Calculated properties

ZnCr2O4 in Fd-3m by revPBE+D3 → calculated least direct gap 1.71 eV